DFT (PBEsol) predicts that the (110) surface of AlFe (Pm-3m) (6.0 Å film) has a surface energy γ of 2.33 J/m^2.